First-principles data

When diffusion of the interstitial H along the Σ7 (321)[-111] symmetric tilt grain boundary in CsCl-type RuAl is calculated with DFT (PBEsol) (remark: not checked against measurements), the segregation energy from the same defect in bulk RuAl (negative if bound) is -0.43 eV.